Computed values

| formula | symmetry | theory | remark | energy of mixing ΔE_mix (reference states: WTe2 and WSe2, both in space group P63/mmc) [meV/atom] |
|---|---|---|---|---|
| SeTeW | No. 186 | SCAN | doubtful: it includes the strain energy of another functional's geometry | 25.53 |